DFT results

r²SCAN+rVV10 run on Fr₂Pt₃S₄ in Fmmm finished: b-axis hole effective mass = 1.4 m_e, c-axis hole effective mass = 1.9 m_e, hole effective mass along [100] = 2.5 m_e